{"formula": "Ag2In3", "sg": "P4/mbm", "xc": "vdW-DF-cx", "remark": "doubtful", "average DOS within approximately ±0.2 eV of the Fermi level [states/eV per atom]": 0.369}